{"formula": "Hg3Ge23", "sg": "Pm-3n, No. 223", "case": "hydrogen interstitial", "xc": "r²SCAN+rVV10, against HSE06's band edges", "defect's donor level, below the conduction-band bottom [eV]": 0.19, "defect's acceptor level, above the valence-band top [eV]": 1.12, "defect's deepest level, from the nearer band edge [eV]": 0.19, "formation energy of interstitial H⁺ at the valence-band top [eV]": 1.01}
{"formula": "MgAs4", "sg": "P41212, No. 92", "measured": "density = 4.62 g/cm³", "xc": "r²SCAN+rVV10", "density [g/cm³]": 4.65, "energy above competing phases [meV/atom]": -43, "cohesive energy [eV/atom]": 3.11}
{"formula": "K5Cu10Mg2Sb4Se2F7", "sg": "I4/mmm", "xc": "DFT (r2SCAN)", "net magnetic moment [μB/atom]": 0.0}
{"formula": "Li4(BH4)(NH2)3", "sg": "I213, No. 199", "xc": "hybrid DFT (HSE06)", "calculated band gap [eV]": 5.2}
{"formula": "PdBi", "sg": "P4/nmm, No. 129", "measured": "PdBi (sobolevskite, P63/mmc): density = 11.88 g/cm³ (X-ray density)", "xc": "optB86b-vdW", "density [g/cm³]": 10.98, "energy above competing phases [meV/atom]": 191, "states at Fermi level [per eV per atom]": 0.62}
{"formula": "BaPdPtIn2", "sg": "P4/nmm", "xc": "DFT (r2SCAN)", "net magnetic moment [μB/atom]": 0.0}
{"formula": "CsSc4Zr3N8", "sg": "P-6m2, No. 187", "xc": "r²SCAN+rVV10", "volume [Å³/atom]": 13}
{"formula": "PdO2", "sg": "Pnma, No. 62", "xc": "r²SCAN+rVV10", "volume [Å³/atom]": 11}